When Sc2MgPd4Sn [R-3m] is calculated with r²SCAN, the single-crystal elastic constant C11 is 196 GPa, the single-crystal elastic constant C12 is 92.2 GPa, the single-crystal elastic constant C13 is 85.7 GPa, the single-crystal elastic constant C33 is 200 GPa, the single-crystal elastic constant C44 is 36.0 GPa and the single-crystal elastic constant C14 is -17.8 GPa.